At the r2SCAN+rVV10 level, a ZnTe (110) [F-43m]/TiS₃ (001) [P2₁/m] stack shows a work of separation of 0.23 J/m², a shortest distance across of 3.70 Å and an interface dipole of -0.06 eV.
According to HSE06 + spin-orbit coupling, InP/CdS0.625Se0.375 on InP(110) (remark: this method failed a lab check: barrier for electrons) has an electron barrier from the first layer into the second of -0.227 eV.
According to r2SCAN with HSE06 band edges, a largely disordered Pb₃Zr/a-Al₂O₃ gate stack, with 4.5 interfacial O atoms per nm² (remark: a learned potential made the glass; doubtful) has a hole barrier of 3.69 eV.
According to r2SCAN+rVV10, the Ni (111)/Si-terminated Mo₅Si₃ (110) interface has a spacing of 1.29 Å.
At the HSE06 + spin-orbit coupling level, the Ga₀.₅In₀.₅P/Ga₀.₈₇₅Al₀.₁₂₅As heterojunction on GaAs(001) shows an electron barrier from the first layer into the second of -0.102 eV, a hole barrier from the first layer into the second of -0.399 eV, a calculated first layer's gap of 1.940 eV and a calculated second layer's gap of 1.439 eV.
According to r2SCAN+rVV10, an InAs (100) [F-43m]/BaTiO₃ (100) [Amm2] stack has a work of separation of 0.74 J/m², a shortest distance across of 2.24 Å and an interface dipole of 0.54 eV.
According to r²SCAN, CaSi/AlGaN₂ (000-1) has an interface energy of 0.85 J/m².
At the r²SCAN level, Mo₃Si/SiGe (110) shows an interface energy of 1.38 J/m².
At the r2SCAN with HSE06 band edges level, a crystalline W₃AlN₄/a-HfSiO₄ gate stack, with 4.5 interfacial O atoms per nm² (remark: a learned potential made the glass; doubtful) shows a hole barrier of 4.239 eV.
At the r²SCAN level, Ge_Si substitutional defect at the C54 TiSi₂(111)/Si(001) interface (1.12 x 10^14 cm^-2) (remark: an idealized interface; this method failed its lab check) shows a segregation energy (from the interior of Si) of -0.02 eV, a segregation energy (from the interior of C54-TiSi2) of -0.32 eV, a partition energy (inside C54-TiSi2 less inside Si) of 0.29 eV and a shift of the electron barrier (doped less clean) of -0.01 eV.
According to r2SCAN+rVV10 with HSE06 band edges, PdCoO₂ (0001) [R-3m] on top of AgInO₂ (01-12) [R-3m] (remark: this method failed a lab check: a barrier's change between two metals on one substrate) has an electron barrier of 0.09 eV and a hole barrier of 1.52 eV.
At the r2SCAN+rVV10 level, a TaTe₄ (100) [P4/mcc]/AcBr₃ (11-20) [P6₃/m] stack (remark: this method failed a lab check: work of separation) shows a work of separation of 0.16 J/m².